CoCaSi2O6 (C2/c)
functional: r²SCAN+U
net spin moment: 0.00 μ_B/atom

MnKSb2 (I4/mmm)
functional: r²SCAN+rVV10
net spin moment: 0.00 μ_B/atom

LiAuO2 (C2/m)
functional: PBE
net spin moment: 0.00 μ_B/atom

monoclinic cesium trichlorostannate (P2_1/c)
functional: r2SCAN
net spin moment: 0.00 μ_B/atom